Simulation summary

[HSE06+D3(BJ)] In2SSeTe (No. 8), freestanding sheet, layer number N = 1 (remark: doubtful): ionization energy = 5.27 eV
[HSE06] Cs2IrOCl5 (Cmcm), (001) surface, 12.9 Å film: ionization energy = 7.22 eV
[PBEsol] Rb2TeO2F4(101) surface (No. 87), thickness t = 20.4 Å: ionization energy = 6.45 eV
[r²SCAN] Rb2NaIrBr6(11-20) surface (No. 164), thickness t = 11.0 Å: ionization energy = 5.60 eV
[optPBE-vdW] Cd3Zn2SSe4(11-20) surface (No. 160), thickness t = 6.2 Å: ionization energy = 5.87 eV
[HSE06] Ca2ZnO3(010) surface (No. 71), thickness t = 14.0 Å: ionization energy = 5.04 eV
[LDA] KNaPH(11-20) surface (No. 156), thickness t = 9.9 Å: ionization energy = 3.27 eV
[LDA] ordered In0.5Ga0.5Se (No. 156), freestanding sheet, 2-layer stack: ionization energy = 5.87 eV
[HSE06] Cs5AgBr4(110) surface (No. 139), thickness t = 3.6 Å: ionization energy = 3.71 eV
[PBEsol] Ag2S3(100) surface (No. 43), thickness t = 12.0 Å: ionization energy = 5.42 eV
[HISS] ScSbO4 (P21/c), (001) surface, 7.9 Å film: ionization energy = 8.54 eV
[HSE06] Bi3InSe6(110) surface (No. 36), thickness t = 8.9 Å: ionization energy = 5.98 eV